Calculated properties

| formula | system | functional | remark | ground-state Si partial charge from intrinsic atomic orbitals [e] |
|---|---|---|---|---|
| SiO2 on Si(001) (model 3) | Si atom (bonded to 1 F at 1.58 Å and 3 O at 1.60 to 1.62 Å; bonded to the added F; 3.8 Å into the amorphous SiO2 from the interface) at an O dangling bond (backed by one Si) with F in place of the O (charge 0; 5.4 Å into the amorphous SiO2 from the interface) in a stack | DFT-HSE06 | one small model of the interface | 1.92 |